Computed values

ZrSi2 (space group Cmcm), (021) surface / r2SCAN / surface energy σ: 1.44 J/m2
CaMgS2 (space group P3m1), (01-11) surface / r2SCAN+rVV10 / surface energy σ: 0.61 J/m2